DFT results

Crystal  Case  Theory  Remark  log10 of the site-normalised net rate (s⁻¹) at 150 °C, parallel reactions not considered  log10 of the site-normalised net rate (s⁻¹) at 250 °C, parallel reactions not considered  log10 of the site-normalised net rate (s⁻¹) at 350 °C, parallel reactions not considered  log10 of the site-normalised net rate (s⁻¹) at 450 °C, parallel reactions not considered
amorphous HfO2 with 6.7 OH per nm², carrying the product of Mo(CO)6 → Mo(CO)5* + CO  reaction Mo(CO)5* + H2 → Mo(CO)4(H2)* + CO, 1.19 nm² cell, gas at 10 Pa  transition-state theory on optB88-vdW//r2SCAN+rVV10  not checked against measurements; one patch of a glass that a learned potential made; the ligand could probably leave far faster unaided  -7.3  -4.7  -3.0  -1.8